Relaxed structures from a DFT study of the reaction GeH4(g) → GeH3* + H* (dissociative adsorption; GeH3 goes to the N atom and H to the Ga atom) at two top atoms that face each other across a trough (bare Ga and bare N) on clean GaN(10-10)

They can include metastable forms and reference structures, such as a clean host or a free molecule. Learned potentials proposed many of the starting structures, and made any amorphous part.

A slab (Ga48GeH20N48), relaxed in r2SCAN+rVV10 with the first 48 atoms held:
117
Lattice="12.7076 0 0 0 10.3482 0 0 0 25" pbc="T T F"
H 0 4.658 6
H 3.177 4.658 6
H 6.354 4.658 6
H 9.531 4.658 6
H 0 9.832 6
H 3.177 9.832 6
H 6.354 9.832 6
H 9.531 9.832 6
H 0 2.281 6.529
H 3.177 2.281 6.529
H 6.354 2.281 6.529
H 9.531 2.281 6.529
H 0 7.455 6.529
H 3.177 7.455 6.529
H 6.354 7.455 6.529
H 9.531 7.455 6.529
Ga 0 0 7.483
Ga 3.177 0 7.483
Ga 6.354 0 7.483
Ga 9.531 0 7.483
N 0 1.949 7.483
N 3.177 1.949 7.483
N 6.354 1.949 7.483
N 9.531 1.949 7.483
Ga 0 5.174 7.483
Ga 3.177 5.174 7.483
Ga 6.354 5.174 7.483
Ga 9.531 5.174 7.483
N 0 7.123 7.483
N 3.177 7.123 7.483
N 6.354 7.123 7.483
N 9.531 7.123 7.483
Ga 1.589 2.587 8.4
Ga 4.765 2.587 8.4
Ga 7.942 2.587 8.4
Ga 11.119 2.587 8.4
N 1.589 4.536 8.4
N 4.765 4.536 8.4
N 7.942 4.536 8.4
N 11.119 4.536 8.4
Ga 1.589 7.761 8.4
Ga 4.765 7.761 8.4
Ga 7.942 7.761 8.4
Ga 11.119 7.761 8.4
N 1.589 9.71 8.4
N 4.765 9.71 8.4
N 7.942 9.71 8.4
N 11.119 9.71 8.4
N 1.591 1.925 10.224
N 4.764 1.923 10.218
N 7.942 1.924 10.219
N 11.117 1.924 10.223
Ga 1.589 5.131 10.246
Ga 4.765 5.132 10.245
Ga 7.942 5.131 10.245
Ga 11.119 5.132 10.246
N 1.588 7.097 10.221
N 4.764 7.097 10.22
N 7.944 7.097 10.22
N 11.119 7.097 10.221
Ga 1.589 10.308 10.246
Ga 4.764 10.309 10.244
Ga 7.944 10.309 10.244
Ga 11.119 10.308 10.247
Ga 0 2.586 11.107
Ga 3.183 2.586 11.115
Ga 6.352 2.587 11.11
Ga 9.526 2.586 11.112
Ga 0 7.761 11.106
Ga 3.177 7.76 11.106
Ga 6.354 7.757 11.103
Ga 9.531 7.761 11.106
N 0 4.522 11.164
N 3.177 4.522 11.164
N 6.354 4.524 11.16
N 9.53 4.522 11.165
N 0 9.696 11.166
N 3.178 9.697 11.166
N 6.354 9.693 11.157
N 9.53 9.697 11.166
N -0.001 1.904 12.999
N 3.182 1.906 13.005
N 6.352 1.907 12.975
N 9.526 1.905 13.005
N 0 7.079 12.997
N 3.178 7.078 12.997
N 6.355 7.077 12.993
N 9.53 7.078 12.997
Ga 0.001 5.131 13.087
Ga 3.184 5.128 13.087
Ga 6.352 5.127 13.081
Ga 9.525 5.129 13.088
Ga 0 10.306 13.09
Ga 3.178 10.308 13.089
Ga 6.354 10.309 13.066
Ga 9.529 10.307 13.09
Ga 1.59 2.725 13.633
Ga 11.117 2.726 13.634
Ga 1.59 7.899 13.633
Ga 4.768 7.898 13.628
Ga 7.941 7.9 13.629
Ga 11.119 7.899 13.633
Ga 4.773 2.711 13.687
Ga 7.932 2.716 13.66
N 1.59 4.516 13.893
N 4.768 4.517 13.896
N 7.939 4.515 13.895
N 11.118 4.517 13.893
N 1.59 9.69 13.897
N 4.771 9.69 13.894
N 7.936 9.692 13.897
N 11.118 9.689 13.897
H 4.962 1.929 15.642
H 7.426 1.933 15.781
Ge 6.154 1.555 16.558
H 6.12 0.07 16.837
H 6.059 2.418 17.805

A slab (Ga48GeH20N48), relaxed in r2SCAN+rVV10 with the first 48 atoms held:
117
Lattice="12.7076 0 0 0 10.3482 0 0 0 25" pbc="T T F"
H 0 4.658 6
H 3.177 4.658 6
H 6.354 4.658 6
H 9.531 4.658 6
H 0 9.832 6
H 3.177 9.832 6
H 6.354 9.832 6
H 9.531 9.832 6
H 0 2.281 6.529
H 3.177 2.281 6.529
H 6.354 2.281 6.529
H 9.531 2.281 6.529
H 0 7.455 6.529
H 3.177 7.455 6.529
H 6.354 7.455 6.529
H 9.531 7.455 6.529
Ga 0 0 7.483
Ga 3.177 0 7.483
Ga 6.354 0 7.483
Ga 9.531 0 7.483
N 0 1.949 7.483
N 3.177 1.949 7.483
N 6.354 1.949 7.483
N 9.531 1.949 7.483
Ga 0 5.174 7.483
Ga 3.177 5.174 7.483
Ga 6.354 5.174 7.483
Ga 9.531 5.174 7.483
N 0 7.123 7.483
N 3.177 7.123 7.483
N 6.354 7.123 7.483
N 9.531 7.123 7.483
Ga 1.589 2.587 8.4
Ga 4.765 2.587 8.4
Ga 7.942 2.587 8.4
Ga 11.119 2.587 8.4
N 1.589 4.536 8.4
N 4.765 4.536 8.4
N 7.942 4.536 8.4
N 11.119 4.536 8.4
Ga 1.589 7.761 8.4
Ga 4.765 7.761 8.4
Ga 7.942 7.761 8.4
Ga 11.119 7.761 8.4
N 1.589 9.71 8.4
N 4.765 9.71 8.4
N 7.942 9.71 8.4
N 11.119 9.71 8.4
N 1.591 1.924 10.224
N 4.765 1.923 10.219
N 7.942 1.924 10.219
N 11.118 1.924 10.223
Ga 1.589 5.131 10.246
Ga 4.765 5.131 10.245
Ga 7.942 5.131 10.246
Ga 11.119 5.132 10.246
N 1.588 7.097 10.221
N 4.764 7.097 10.22
N 7.944 7.097 10.22
N 11.12 7.097 10.221
Ga 1.589 10.308 10.247
Ga 4.764 10.309 10.243
Ga 7.944 10.31 10.244
Ga 11.119 10.308 10.247
Ga 0.001 2.586 11.107
Ga 3.183 2.586 11.116
Ga 6.351 2.587 11.111
Ga 9.527 2.586 11.111
Ga 0 7.76 11.106
Ga 3.177 7.76 11.106
Ga 6.354 7.757 11.102
Ga 9.531 7.76 11.106
N 0 4.522 11.164
N 3.177 4.521 11.164
N 6.354 4.523 11.16
N 9.531 4.521 11.164
N 0 9.696 11.166
N 3.178 9.696 11.166
N 6.354 9.693 11.157
N 9.53 9.696 11.166
N -0.001 1.904 12.999
N 3.182 1.905 13.004
N 6.35 1.907 12.977
N 9.527 1.905 13.003
N 0 7.079 12.998
N 3.177 7.078 12.996
N 6.355 7.077 12.992
N 9.531 7.078 12.997
Ga 0.001 5.131 13.088
Ga 3.185 5.127 13.087
Ga 6.35 5.126 13.082
Ga 9.527 5.129 13.088
Ga 0 10.306 13.09
Ga 3.179 10.308 13.089
Ga 6.354 10.309 13.066
Ga 9.529 10.307 13.091
Ga 1.591 2.725 13.632
Ga 11.118 2.726 13.635
Ga 1.59 7.9 13.633
Ga 4.768 7.897 13.627
Ga 7.941 7.9 13.628
Ga 11.119 7.899 13.633
Ga 4.771 2.709 13.695
Ga 7.932 2.716 13.655
N 1.591 4.516 13.892
N 4.768 4.517 13.896
N 7.939 4.514 13.893
N 11.118 4.517 13.894
N 1.59 9.69 13.898
N 4.772 9.688 13.896
N 7.936 9.691 13.896
N 11.118 9.689 13.897
H 4.874 1.946 15.61
H 7.321 1.844 15.849
Ge 6.012 1.505 16.568
H 5.9 0.019 16.816
H 5.881 2.357 17.818

A slab (Ga48GeH20N48), relaxed in r2SCAN+rVV10 with the first 48 atoms held:
117
Lattice="12.7076 0 0 0 10.3482 0 0 0 25" pbc="T T F"
H 0 4.658 6
H 3.177 4.658 6
H 6.354 4.658 6
H 9.531 4.658 6
H 0 9.832 6
H 3.177 9.832 6
H 6.354 9.832 6
H 9.531 9.832 6
H 0 2.281 6.529
H 3.177 2.281 6.529
H 6.354 2.281 6.529
H 9.531 2.281 6.529
H 0 7.455 6.529
H 3.177 7.455 6.529
H 6.354 7.455 6.529
H 9.531 7.455 6.529
Ga 0 0 7.483
Ga 3.177 0 7.483
Ga 6.354 0 7.483
Ga 9.531 0 7.483
N 0 1.949 7.483
N 3.177 1.949 7.483
N 6.354 1.949 7.483
N 9.531 1.949 7.483
Ga 0 5.174 7.483
Ga 3.177 5.174 7.483
Ga 6.354 5.174 7.483
Ga 9.531 5.174 7.483
N 0 7.123 7.483
N 3.177 7.123 7.483
N 6.354 7.123 7.483
N 9.531 7.123 7.483
Ga 1.589 2.587 8.4
Ga 4.765 2.587 8.4
Ga 7.942 2.587 8.4
Ga 11.119 2.587 8.4
N 1.589 4.536 8.4
N 4.765 4.536 8.4
N 7.942 4.536 8.4
N 11.119 4.536 8.4
Ga 1.589 7.761 8.4
Ga 4.765 7.761 8.4
Ga 7.942 7.761 8.4
Ga 11.119 7.761 8.4
N 1.589 9.71 8.4
N 4.765 9.71 8.4
N 7.942 9.71 8.4
N 11.119 9.71 8.4
N 1.601 1.927 10.226
N 4.765 1.925 10.217
N 7.93 1.927 10.226
N 11.119 1.923 10.223
Ga 1.586 5.125 10.243
Ga 4.765 5.125 10.243
Ga 7.944 5.125 10.243
Ga 11.119 5.129 10.246
N 1.584 7.097 10.217
N 4.765 7.098 10.219
N 7.947 7.097 10.218
N 11.119 7.097 10.22
Ga 1.588 10.318 10.245
Ga 4.765 10.324 10.234
Ga 7.943 10.318 10.245
Ga 11.119 10.31 10.249
Ga 0.007 2.582 11.11
Ga 9.524 2.582 11.11
N 3.174 4.524 11.145
N 6.357 4.524 11.144
Ga 3.171 7.755 11.088
Ga 6.36 7.755 11.088
Ga 9.533 7.761 11.105
Ga 12.705 7.761 11.105
Ga 3.203 2.589 11.152
Ga 6.328 2.589 11.151
N 9.532 4.52 11.16
N 12.706 4.52 11.16
N 0.005 9.697 11.17
N 3.192 9.693 11.175
N 6.339 9.692 11.175
N 9.526 9.697 11.17
Ga 3.124 0.008 13.038
Ga 6.407 0.008 13.039
N 0 1.902 13.004
N 3.205 1.925 13.01
N 6.326 1.925 13.008
N 9.531 1.903 13.004
N 3.156 7.07 12.975
N 6.375 7.069 12.975
N 9.532 7.074 12.994
N 12.706 7.075 12.994
Ga 0.003 5.123 13.084
Ga 3.191 5.091 13.064
Ga 6.34 5.09 13.064
Ga 9.527 5.123 13.084
Ga 9.535 10.31 13.098
Ga 12.704 10.309 13.098
Ga 1.604 2.715 13.638
Ga 7.926 2.715 13.638
Ga 11.119 2.727 13.639
Ga 4.765 7.753 13.603
Ga 1.579 7.895 13.628
Ga 7.952 7.895 13.628
Ga 11.119 7.89 13.637
N 1.591 4.51 13.878
N 4.765 4.547 13.868
N 7.94 4.51 13.878
N 11.119 4.518 13.888
N 4.765 9.625 13.876
N 1.597 9.685 13.903
N 7.934 9.685 13.902
N 11.119 9.68 13.9
Ga 4.766 2.68 14.064
H 4.762 9.88 14.864
Ge 4.801 1.768 16.312
H 6.047 0.89 16.541
H 3.622 0.813 16.58
H 4.785 2.8 17.436
